Simulation summary

iron nickel antimonide Fe3NiSb4 [P2/m] | r²SCAN | log-log slope of magnetic moment versus volume: 1.31 | bulk modulus B: 82.0 GPa
LaY2In2 intermetallic [P4/mbm] | r²SCAN | log-log slope of magnetic moment versus volume: 1.72 | bulk modulus B: 51.6 GPa
Sc2ZrFeCu2Al3 [Amm2] | r²SCAN | log-log slope of magnetic moment versus volume: 1.58 | bulk modulus B: 107 GPa
strontium lanthanum manganese oxide SrLaMnO4 [Cmcm] | r2SCAN+U | log-log slope of magnetic moment versus volume: 0.22 | bulk modulus B: 146 GPa
ScZr4Zn intermetallic [P4/mmm] | r²SCAN | log-log slope of magnetic moment versus volume: 1.67 | bulk modulus B: 85.8 GPa
silver nickel bromide Ag6NiBr12 [R-3] | r2SCAN+U+rVV10 | log-log slope of magnetic moment versus volume: 0.08 | bulk modulus B: 36.0 GPa
copper vanadium sulfide Cu3V4S8 [Cm] | r²SCAN | log-log slope of magnetic moment versus volume: 0.49 | bulk modulus B: 84.9 GPa
ZrFeSi [P4/nmm] | r²SCAN | log-log slope of magnetic moment versus volume: 1.09 | bulk modulus B: 147 GPa